- MnHfO$_{3}$ in No. 161, -0.75% biaxial strain in the (0001) plane: PBE cell length a 5.343 angstrom, cell parameter along the c axis 14.58 angstrom, crystal density 7.776 g/cc, average distance from each atom to its closest neighbor 2.057 angstrom, minimum first-shell distance around Hf 2.050 angstrom, maximum first-shell bond length around hafnium 2.149 angstrom